{"compound": "ordered Mg₀.₅Cd₀.₂₅Zn₀.₂₅S", "space_group": "P4mm, No. 99", "system": "4.5 GPa", "method": "GGA-PBE", "calculated band gap Eg [eV]": 0.57}
{"compound": "rock-salt InP", "space_group": "Fm3̄m, No. 225", "method": "GGA-PBEsol", "density of states N(E) averaged over approximately EF ± 0.2 eV [states/eV per atom]": 0.539, "mean Fermi velocity ⟨vF⟩ [10⁵ m/s]": 7.355}
{"compound": "Bi₂Al₂As₃I₃", "system": "isolated sheet", "method": "optB86b-vdW", "calculated minimum vertical band gap [eV]": 0.902}
{"compound": "W₂MoSi₆", "space_group": "C222, No. 21", "method": "GGA-PBEsol", "maximum first-shell W–neighbour separation r_max [Å]": 2.664}